First-principles data

| compound | space group | system | functional | ∠(O–N–O) [deg] |
|---|---|---|---|---|
| InGaZnO4 (IGZO) | P2/m | vacancy–N complex (V_In–N_O), Ga and Zn ordered in rows, charge +2, C1 symmetry, atom: the defect's N, with 2 O as neighbours | DFT-r2SCAN | 112 |